Calculated properties

With r2SCAN+U, we obtain for hexagonal SrCo6O11 [P63/mmc] a C11 of 381 GPa, a C12 of 144 GPa, a C13 of 112 GPa, a C33 of 291 GPa and a C44 of 100 GPa. With r²SCAN, we obtain for orthorhombic Y3AgN [Imma] a DOS at EF of 0.76 per eV per atom.